Calculated properties

DFT-PBEsol predicts that HgV<sub>2</sub>O<sub>6</sub> (space group No. 38) (remark: doubtful) has a ⟨ε<sub>∞</sub>⟩ of 4.332 and a directionally averaged long-wavelength refractive index of 2.081.
DFT-r2SCAN gives La<sub>2</sub>YCuO<sub>6</sub> (space group No. 10) a ⟨ε<sub>∞</sub>⟩ of 5.297 and a directionally averaged long-wavelength refractive index of 2.302.